Simulation summary

orthorhombic La2Cu3Au (Fmmm) by DFT-r2SCAN => Fermi-level DOS including spin-orbit effects 0.58 per eV per atom
tetragonal YRu4B4 (I4_1/acd) by DFT-r2SCAN => R(450 nm) 53 %, R(550 nm) 56 %, R(633 nm) 57 %, R(650 nm) 57 %
orthorhombic CaCl2·H2O (Pnma) by r2SCAN+rVV10 => formation energy relative to the convex hull 0.0 meV per atom, crystal binding energy relative to isolated atoms 4.02 eV per atom, theoretical density 2.39 g cm⁻³ [measured: CaCl2(H2O)1 (phase not stated): density 2.24 g/cm³ (298 K)]
tetragonal Ti4SiBi2 (I4/mcm) by DFT-r2SCAN => principal component of the electric field gradient at the bismuth site -11.6 ×10²¹ V/m², EFG asymmetry (Bi) 0.11, magnitude of e²qQ/h at the Bi site 119 MHz, position of the highest-frequency peak in the bismuth NQR spectrum 19.8 MHz
triclinic Na2ZnU2(C2O4)6·4H2O (P-1) by r2SCAN+U => magnitude of ms(U) with SOC 1.66 Bohr magnetons
hexagonal BaGeSb (P-6m2) by r2SCAN+rVV10 => second-order elastic constant C11 59.8 GPa, second-order elastic constant C12 53.2 GPa, second-order elastic constant C13 20.8 GPa, second-order elastic constant C33 55.6 GPa, second-order elastic constant C44 20.9 GPa
hexagonal Hf6RuAl2 (P-62m) by DFT-r2SCAN => average interband ε₂ between 800 and 2500 nm 34
triclinic Rh2Pd13 (P-1) by DFT-r2SCAN => volume 14.9 Å^3/atom
monoclinic Li2Sc2ZrS6 (C2/m) by DFT-r2SCAN => electron effective mass along a direction 5° from [100] 0.51 m_0, effective mass of electrons along the crystallographic b axis 0.58 m_0, electron effective mass me* at 5° from the (001) normal 0.91 m_0
cubic Ti3Sb (Pm-3n) by DFT-r2SCAN => partial DOS of Ti 3d states at EF per eV and Ti atom 0.76, partial DOS of Sb 5s states at EF per eV and Sb atom 0.004, partial DOS of Sb 5p states at EF per eV and Sb atom 0.065
cubic Cs2LiNpBr6 (Fm-3m) by r2SCAN+rVV10 => calculated VBM–CBM gap 1.85 eV
orthorhombic Y2Zn3Sn (Pmm2) by DFT-r2SCAN => unscreened Drude ħω_p 4.40 eV, minimum unscreened plasma energy over polarizations 3.85 eV, lowest plasmon energy 13.68 eV, localised surface plasmon Q factor (−ε1/ε2) for 633 nm light 0.14, αs (opaque sample) 45 %, visible light transmittance of a 10 nm film 35 %
Sr3Al11 (Immm) by DFT-r2SCAN => partial DOS of Sr 4d states at EF per eV and Sr atom 0.42, partial DOS of Al 3p states at EF per eV and Al atom 0.27
monoclinic Sr5Cu (Cm) by DFT-r2SCAN => magnetic moment 0.10 μ_B/atom
monoclinic Li2ZrF6 (P2_1/c) by DFT-r2SCAN => number of electrons in occupied 4d states per Zr atom 1.5, centroid of the occupied Zr 4d PDOS (E_VBM = 0) -2.81 eV, number of electrons in occupied 2p states per F atom 5.6, centroid of the occupied F 2p PDOS (E_VBM = 0) -1.53 eV
monoclinic Pt8Ga2Sn (C2/m) by DFT-r2SCAN => R(450 nm) 51 %, R(550 nm) 56 %, R(633 nm) 60 %, R(650 nm) 61 %
monoclinic BeAlH5 (P2_1) by DFT-r2SCAN => electron effective mass m* 1.40 m_0
tetragonal NbV2Sn (P4/mmm) by DFT-r2SCAN => abs. cross section per particle volume (small sphere in water, 400–700 nm) 11 μm²/μm³, abs. cross section per particle volume (small sphere in water, 700–1350 nm) 3.6 μm²/μm³
Ba3In2Sb4 (C2/m) by r2SCAN+rVV10 => nearest-neighbour In–Sb distance 2.78 angstrom, nearest-neighbour Ba–Sb distance 3.42 angstrom
LaFeNi2 (R-3m) by DFT-r2SCAN => real dielectric function ε1(633 nm) 2.3, ε″(633 nm) 22
orthorhombic NbNiCu (Immm) by DFT-r2SCAN => partial DOS of Nb 4d states at EF per eV and Nb atom 1.05, partial DOS of Ni 3d states at EF per eV and Ni atom 0.57, partial DOS of Cu 3d states at EF per eV and Cu atom 0.12
tetragonal ordered Sr0.75Ca0.25F2 (I4/mmm) by DFT-r2SCAN => effective mass of holes in the a–b plane 3.4 m_0, c-axis hole effective mass 3.4 m_0
triclinic ZnGaAlTe3Se (P1) by r2SCAN+rVV10 => me* at 20° from the (010) plane normal 0.37 m_0, electron effective mass along a direction 19° from [11−1] 0.41 m_0, electron effective mass along a direction 6° from [101] 0.58 m_0
Sr2AgIn6 (P-3m1) by DFT-r2SCAN => abs. cross section per particle volume (small sphere in water, 400–700 nm) 17 μm²/μm³, abs. cross section per particle volume (small sphere in water, 700–1350 nm) 3.8 μm²/μm³